Computed values

| formula | symmetry | system | functional | remark | result | measured |
|---|---|---|---|---|---|---|
| PdPt9Mg2 | P4/mmm, #123 | - | PET-OMat-S (machine-learned potential) | - | volume 15 Å³ per atom | - |
| Al3Co3Ti2 | P4mm, #99 | - | revTPSS | doubtful: it includes the strain energy of another functional's geometry | formation energy -0.4 eV per atom | - |
| Zr3HfS3Se5 | Cm, #8 | pressurized to 4 GPa | HSE06+D3(BJ) | - | calculated smallest direct gap 0.851 eV | - |
| GaAl4BAs6 | P3m1 | - | HSEsol | - | calculated band gap 0.9 eV | - |
| Al4CuPt3 | Pmmm, #47 | - | PBEsol | - | density of states within about 0.2 eV of the Fermi level 0.260 states/eV per atom | - |
| W8Ta2Hf | C2/m, #12 | +1.5% [001] uniaxial strain | MS-PBEl | - | calculated band gap 0.0 eV | - |
| Sc3Hf2TiIr6 | Cmmm | - | r²SCAN+SOC | - | density of states within about 0.4 eV of the Fermi level 0.544 states/eV per atom | - |
| Mo5Nb3 | P4/mmm, #123 | - | RPA@r²SCAN | - | formation energy -0.1 eV per atom | - |
| ZnPbSSe | R3m, #160 | pressurized to 0.5 GPa | r²SCAN+rVV10 | - | hole mass (harmonic mean over directions) 0.419 m_e | - |
| Co3U2Si | P63/mmc, #194 | +3.6% (0001) biaxial strain | PBEsol | - | lattice constant a 5.218 Å; lattice constant c 7.245 Å; density 13.23 g/cm³; mean distance to the nearest neighbour 2.454 Å; shortest distance from Co to its first shell of neighbours 2.363 Å; longest distance from Co to its first shell of neighbours 2.923 Å | unstrained Co3U2Si (MgZn2 type, P63/mmc): a = 5.139, c = 7.585 Å |
| Y3SbO6 | R-3, #148 | - | MACE-MPA-0 (machine-learned potential) | - | elastic constant C44 48.43 GPa; Poisson's ratio (Hill average) 0.326; longitudinal speed of sound in a polycrystal 6.059 km/s; transverse speed of sound in a polycrystal 3.080 km/s; elastic Debye temperature 411.4 K | - |
| Ba4Ta2O9 | P63/m | at 12 GPa | LDA | doubtful | electron effective mass 0.99 electron masses | - |